Calculated properties

As measured, AgCl (Fm-3m) has a band gap of 3.2 eV (298 K). According to HSE03, B3 AgCl has a theoretical VBM–CBM gap of 2.51 eV.
According to HSEsol, the (010) face of AlGaScN3 (Imm2) (film thickness 6.6 Å) has an E_vac − E_CBM of 2.14 eV.